* wurtzite-derived beryllium silicon nitride, (001) in-plane biaxial strain of +0.8%: GW (G0W0@r²SCAN) theoretical Eg^dir 7.205 eV
* ordered Mg0.4Cd0.6S0.4Te0.6 in Imm2, #44: PBE0-1/3 theoretical Eg^dir 2.858 eV